InGaZnO4 in the amorphous phase, O atom (bonded to 1 In, 1 Ga and 1 Zn at 1.78 to 2.07 Å), undefected host, quenched structure no. 1; LAK on r²SCAN geometries (remark: such values missed their lab check; a learned potential made the glass); C_Q(¹⁷O): 4.63 MHz